Simulation summary

HSE06@PBE run on Al4SbPAs2 (Pm), +1.5% uniaxial strain along [001] finished: computed E_gap = 1.15 eV
HSE06 run on GaAl₇P₈ (No. 6), [010] axis strained uniaxially by +2% finished: computed E_gap = 2.31 eV
r2SCAN run on cinnabar-phase HgSe (No. 152) finished: computed E_gap = 0.00 eV; vs measured: HgSe (F-43m): band gap = 0.0 eV (zero-gap material)
PBE run on LaGaSc2O6 (R3), -3.6% biaxial strain in the (10-10) plane finished: computed E_gap = 4.17 eV